Cl_Mo substitutional defect at the (112) symmetric [1-10]-tilt grain boundary in C11b MoSi2, one solute atom per 0.82 nm²
functional: PBEsol
remark: not checked against measurements; the solute relaxes over 1 Å off that site
segregation energy from a substitutional site in bulk MoSi2 (negative if bound) (most stable site): -1.95 eV